{"formula": "wurtzite gallium nitride", "sg": "P63mc", "case": "Hg substitutional on Ga, spin-1/2 center with charge 0, near-Cs symmetry", "xc": "r²SCAN on HSE06 geometries", "net spin magnetization summed over all Ga sites [electrons]": -0.01, "net spin magnetization summed over all Hg sites [electrons]": 0.07, "net spin magnetization summed over all N sites [electrons]": 0.94}